Simulation summary

## Ti3TaO (titanium tantalum oxide) (Pm-3m)
N12 results
bulk elastic modulus: 178 GPa

## PtSi2 (Pnnm)
DFT (PBEsol) results
bulk elastic modulus: 166 GPa

## Ag2Ni5 (I4/mmm)
DFT (r2SCAN) results
remark: doubtful
bulk elastic modulus: 164 GPa

## Ca3Zn (P-6m2)
DFT (PBEsol) results
bulk elastic modulus: 21 GPa